Computed values

| formula | case | functional | average Mo–O(carboxyl) bond length [Å] | average Mo–O(oxo) bond length [Å] | average molybdenum–water bond length [Å] | count of donated hydrogen bonds to outer-sphere water | number of hydrogen bonds donated to the solute by outer-shell water molecules |
|---|---|---|---|---|---|---|---|
| [MoO3(C2H3O2)(H2O)]⁻ in aqueous solution | octahedral, singlet, ligand bound by 2 carboxyl O; ligand, in any protonation state: acetate | B3LYP-D4/C-PCM with 12 explicit outer waters | 2.309 | 1.738 | 2.270 | 2 | 7 |
| [MoO2(C2O4)(H2O)2] species in an aqueous medium | octahedral, singlet, ligand bound by 2 carboxyl O; ligand, in any protonation state: oxalate | B3LYP-D4/C-PCM with 12 explicit outer waters | 2.090 | 1.703 | 2.122 | 4 | 5 |